- indium gallium oxide (amorphous, 1 In per 5 Ga), Ga atom (with a share of the trapped electrons; neighbours O at 1.97, 2.00, 2.08 and 2.10 Å; nearest metal Ga at 2.52 Å; 1.55 Å from the defect) at an O vacancy with one H 2.2 Å away (charge -1; as H on metal; the missing O was bonded to 3 Ga; the metals nearest to the vacant site are Ga at 1.5 Å, Ga at 1.6 Å, Ga at 2.2 Å, In at 3.2 Å and Ga at 3.4 Å): r²SCAN (remark: not checked against measurements; a learned potential made the glass; metals trap two of the electrons, and in HSE06 such forms are almost never as stable as charge +1; without the cell's charged background, about 0.2 eV higher per unit of positive charge; with the core hole its sign may differ) initial-state Ga 1s binding-energy shift (relative to its element's mean in the defect-free film) 0.25 eV, initial-state Ga 1s binding-energy shift (relative to the same atom without the defect) -0.10 eV